Calculated properties

CaCd4O5 in I4/m | r2SCAN | density: 7.20 g/cm3 | energy above the convex hull of competing phases: -1 meV atom⁻¹ | atomisation energy per atom: 3.72 eV/atom
perovskite CrO3Y | r2SCAN+U | formation energy from the elements: -3.23 eV/atom